{"compound": "ZnAs2O4 (zinc metaarsenite)", "space_group": "Pnma", "method": "r2SCAN+rVV10", "ρ [g/cm^3]": 4.71, "decomposition energy ΔEd (compound minus competing phases) [meV/atom]": 41, "cohesive energy per atom [eV/atom]": 4.11, "experiment": "ZnAs2O4 (leiteite, P21/c): density 4.62 g/cm³ (single crystal)"}
{"compound": "Heusler Cu2TiIn", "method": "r²SCAN", "ρ [g/cm^3]": 8.08, "decomposition energy ΔEd (compound minus competing phases) [meV/atom]": 3, "cohesive energy per atom [eV/atom]": 3.88, "DOS at EF [per eV per atom]": 0.45}
{"compound": "La2ThAlC", "space_group": "P4/mmm", "method": "r²SCAN", "ρ [g/cm^3]": 6.64, "decomposition energy ΔEd (compound minus competing phases) [meV/atom]": 83, "cohesive energy per atom [eV/atom]": 5.28, "DOS at EF [per eV per atom]": 0.48}
{"compound": "Cs10Si4Te2Se", "space_group": "Cm", "method": "r2SCAN+rVV10", "ρ [g/cm^3]": 3.89, "cohesive energy per atom [eV/atom]": 2.77}
{"compound": "Ti7TcO16", "space_group": "C2/c", "method": "r²SCAN", "ρ [g/cm^3]": 4.14, "decomposition energy ΔEd (compound minus competing phases) [meV/atom]": 23, "cohesive energy per atom [eV/atom]": 6.62}
{"compound": "RbKSn2O3", "space_group": "R-3m", "method": "r2SCAN+rVV10", "ρ [g/cm^3]": 4.48, "decomposition energy ΔEd (compound minus competing phases) [meV/atom]": 10, "cohesive energy per atom [eV/atom]": 4.08}
{"compound": "Ta2PtSe6", "space_group": "Cc", "method": "r2SCAN+rVV10", "ρ [g/cm^3]": 8.24, "decomposition energy ΔEd (compound minus competing phases) [meV/atom]": 14, "cohesive energy per atom [eV/atom]": 5.10, "DOS at EF [per eV per atom]": 0.15}
{"compound": "Ca3CdO4", "space_group": "P4/nmm", "method": "r2SCAN+rVV10", "ρ [g/cm^3]": 4.58, "decomposition energy ΔEd (compound minus competing phases) [meV/atom]": 9, "cohesive energy per atom [eV/atom]": 5.21}
{"compound": "CaSc2HfTe6", "space_group": "C2/m", "method": "r2SCAN+rVV10", "ρ [g/cm^3]": 5.67, "decomposition energy ΔEd (compound minus competing phases) [meV/atom]": 39, "cohesive energy per atom [eV/atom]": 4.60}
{"compound": "Cu2Hg2Be3SiTe8", "space_group": "C2", "method": "r²SCAN", "ρ [g/cm^3]": 6.20, "decomposition energy ΔEd (compound minus competing phases) [meV/atom]": 66, "cohesive energy per atom [eV/atom]": 2.89}
{"compound": "Ti17TaIr18", "space_group": "P4/mmm", "method": "r²SCAN", "ρ [g/cm^3]": 13.79, "decomposition energy ΔEd (compound minus competing phases) [meV/atom]": 13, "cohesive energy per atom [eV/atom]": 6.93, "DOS at EF [per eV per atom]": 0.70}
{"compound": "YMgAlSiO6", "space_group": "Ibca", "method": "r²SCAN", "ρ [g/cm^3]": 4.17, "cohesive energy per atom [eV/atom]": 6.46}